transition-state theory on r2SCAN+rVV10 run on amorphous HfO₂ surface with an OH density of 6.7 nm⁻², reaction [C4H9S]* + HfCpCl3 → Cl* + [C4H9S]Hf(C5H5)Cl2 (HfCpCl3 = trichloro(cyclopentadienyl)hafnium) at a full inhibitor layer of butanethiol (bound by BuSH + OH* → C4H9S* + H2O; 3.3 per nm²), in-plane cell area 1.19 nm², pressure of the gas 10 Pa (remark: not checked against measurements; from a constrained structure, not a true saddle; in the adsorbed product the ligand only bridges to the surface; one patch of a glass that a learned potential made; the constraint may raise the top; the products lie above the transition state; with estimated vibrations) finished: decadic logarithm of the reverse reaction rate constant, k in s⁻¹, at 250 °C = 9.3